Simulation summary

1. titanium monosilicide (Pnma, No. 62), Br_i, Br kicks out one Si and occupies its site, Br2 partial pressure of 1 bar, neglecting compound formation: r²SCAN (remark: not checked against measurements; the lowest interstitial has a host atom off its site, which may take a high barrier to reach; in the undisturbed crystal it would dissolve less, bind to vacancies more strongly and perhaps move faster; the small cell strains the interstitial, raising its energy) log10 of the solubility in Br atoms per host atom (100 °C) -93.8, log10 of the solubility in Br atoms per host atom (400 °C) -54.1, log10 of the solubility in Br atoms per host atom (800 °C) -35.6
2. iridium monosilicide (Pnma, No. 62), Br_i, Br kicks out one Si and occupies its site, Br2 partial pressure of 1 bar, neglecting compound formation: PBEsol on rescaled r2SCAN geometries (remark: not checked against measurements; the lowest interstitial has a host atom off its site, which may take a high barrier to reach; the small cell strains the interstitial, raising its energy) log10 of the solubility in Br atoms per host atom (100 °C) -80.3, log10 of the solubility in Br atoms per host atom (400 °C) -46.5, log10 of the solubility in Br atoms per host atom (800 °C) -30.8